First-principles data

With G0W0 from r2SCAN, before the exciton, we obtain for rocksalt BaSe a computed G0W0 band gap without excitonic effects of 3.59 eV.

With G0W0 from r2SCAN, before the exciton, we obtain for HfK$_{2}$S$_{3}$ (C2/c) a computed G0W0 band gap without excitonic effects of 4.10 eV.

Calculations on Nb$_{4}$Ba$_{5}$O$_{15}$ (P-3m1) with G0W0 from r2SCAN, before the exciton yield a computed G0W0 band gap without excitonic effects of 4.50 eV.

Calculations on LiNaS (Pnma) with G0W0 from r2SCAN, before the exciton yield a computed G0W0 band gap without excitonic effects of 5.54 eV.